Simulation summary

Q: What does N12 give for In5GaAs2P2Sb2 in C2, #5?
A: The highest zone-centre vibration of the computed cell is 314.1 cm⁻¹.

Task: estimate the LDA result for InGaTe2 in Cm, #8.
Answer: highest zone-centre vibration of the computed cell 229.0 cm⁻¹

Q: What does MACE-MPA-0 (machine-learned potential) give for CdZn3Te4 in Pmm2?
A: The highest zone-centre vibration of the computed cell is 172.1 cm⁻¹.

Task: estimate the PET-MAD-S 1.6 (machine-learned potential) result for Ca2La4Sn2CN in I4/mmm, #139.
Answer: highest zone-centre vibration of the computed cell 402.8 cm⁻¹

Task: estimate the MACE-MPA-0 (machine-learned potential) result for Ti2NbWAl2 in I4mm, #107.
Answer: highest zone-centre vibration of the computed cell 297.8 cm⁻¹ and energy of mixing from Ti3WAl2 and Nb3WAl2 in the P4/mmm structure -5.278 meV/atom

Q: What does PBEsol give for AgF3 in R-3c, #167 (on the lattice of CuF3)?
A: The highest zone-centre vibration of the computed cell is 555.7 cm⁻¹.

Task: estimate the MACE-MPA-0 (machine-learned potential) result for BaCa2SiO5 in P-42m, #111.
Answer: highest zone-centre vibration of the computed cell 886.5 cm⁻¹

Q: What does PBEsol give for SrZrO3 in P21/m?
A: The highest zone-centre vibration of the computed cell is 759.1 cm⁻¹.